Computed values

At the SevenNet-l3i5 (machine-learned potential) level, Mg4Pb4Te3SSe4 [P1] shows a vt (polycrystal) of 1.718 km s⁻¹ and a Debye characteristic temperature from elastic data of 190.1 K.
According to r2SCAN+D4, the (101) surface of ThAsS [P4/nmm] (10.7 Å film) has a work function φ of 4.0 eV.
According to SCAN+rVV10, a neutral nitrogen vacancy (VN) (site 3 of 3) in orthorhombic B3N2P [C222, #21] (24-atom cell, from the pure elements) (remark: doubtful: it includes the strain energy of another functional's geometry) has an energy of formation of 4.7 eV.
According to DFT-PBEsol, the (010) surface of monoclinic CoPTe [P2_1/c, #14] (8.7 Å film) has a surface energy per unit area of 1.2 J m⁻².
According to DFT-PBEsol, the (110) surface of CeSi2 [I41/amd] (7.1 Å film) (remark: doubtful: the average over energy may be far from the value at the Fermi level itself, and can even change the other way) has a near-Fermi-level density of states (DOS, window half-width ≈ 0.2 eV) of 2.113 states/eV per atom.
At the hybrid DFT (HSE06) level, orthorhombic BaO2Sr [Cmmm, #65] shows a ΔHf of -2.6 eV per atom.
At the hybrid DFT (HSE06) level, the (010) surface of Cu2SiS3 [Imm2] (10.8 Å film) shows an IP of 5.3 eV.
According to r2SCAN+rVV10, MoF5 [C2/c] has a cell parameter a of 9.392 Å, a b of 4.882 Å and a length of lattice vector c of 7.521 Å.
At the DFT (r2SCAN) level, a thin film exposing the (110) face of Fe5Si4W (about 8 Å thick (on the ordered crystal's own axes)) shows a near-Fermi-level density of states (DOS, window half-width ≈ 0.2 eV) of 0.601 states/eV per atom.
According to rev-vdW-DF2, orthorhombic AgPd4 [Immm, #71] has a near-Fermi-level density of states (DOS, window half-width ≈ 0.2 eV) of 1.735 states/eV per atom.
At the DFT (r2SCAN) level, a neutral N vacancy (site 2 of 3) in Zr3Nb2MoN6 [P-6m2] (48-atom cell) shows a near-Fermi-level density of states (DOS, window half-width ≈ 0.4 eV) of 0.440 states/eV per atom.
At the DFT (r2SCAN) level, Pd substituting for Rh in Sr3SmRhO6 [R-3c] (1 in 4) shows a total magnetic moment per cell of 13 Bohr magnetons and a largest on-site spin moment of 4.973 Bohr magnetons.
According to DFT (LDA), orthorhombic Cl2CuLi4N [Immm, #71] has a wavenumber of the lowest-lying optical phonon at the Brillouin zone centre (negative if imaginary) of 115.6 1/cm.
At the r2SCAN+rVV10 level, the (100) surface of monoclinic NbNi2Pt6 [C2/m, #12] (11.0 Å film) shows a surface energy per unit area of 2.3 J m⁻².
According to r2SCAN+rVV10, monoclinic Ag6Ca5Sr [P2/m, #10] has a near-Fermi-level density of states (DOS, window half-width ≈ 0.4 eV) of 0.653 states/eV per atom.
According to DFT (r2SCAN), vanadium substituting for molybdenum (site 2 of 2) in β-magnesium molybdate (1 in 4) has a total magnetic moment per cell of 1 Bohr magnetons and a largest on-site spin moment of 0.414 Bohr magnetons.